First-principles data

We ran GGA-PBEsol on the band of the O-H stretch of OH bonded to Si (one mode per cell) at the reacting site before the step O-MoOCl3* + H → O-MoOCl2* + HCl (earlier: MoOCl4 binds at O-H and loses Cl as HCl) on hydroxylated α-cristobalite SiO₂(101) (single silanols, 4.9 OH/nm²) (1.6 nm² surface cell) (remark: not checked against measurements; rough, from few k-points) and found that its in-plane IR intensity per cell (x + y) is 160 km/mol.
We ran r²SCAN on Ru substituting for Si at the coincidence interface of C54 TiSi2(001) with Ru(0001) (area per solute atom 0.79 nm², surface unit cell ratio 1:3, rotation angle 29.9°, Ru strain 2% and 1.4%, axis convention a < b < c) (remark: this method missed its lab check; an idealized interface, with no sites tried inside the Ru; the conductor would break within itself first) and found that its effect of solute on work of separation, per solute atom, Rice-Wang (positive = cohesion-enhancing, negative = embrittling), Ru-side fracture surface carrying the solute is 1.48 eV and its W_sep(segregated) − W_sep(clean), solute on the Ru free surface is 0.30 J m-2.
When layered hexagonal (held flat) Al0.75Sc0.25N with P on 4.17% of the anion sites (stress-free, one quasi-random Al36Sc12P2N46 cell) is calculated with r²SCAN+rVV10, the cell volume per cation is 21.94 Å^3 and the unit-cell c/a ratio is 1.269.
We ran r²SCAN+rVV10 on an interfacial O vacancy in La-doped HfO₂/SiO₂ on Si(001) (4.8 Å into the amorphous HfO2 from interface 2, the first interface of SiO2 with HfO2, total charge 0, reaction: the O vacancy + H2 → 2 H on its cations) (remark: one path at one site in one model; the reactants have a lower arrangement; not checked against measurements) and found that its forward energy barrier is 0.20 eV and its energy of the final state relative to the initial state is -2.05 eV.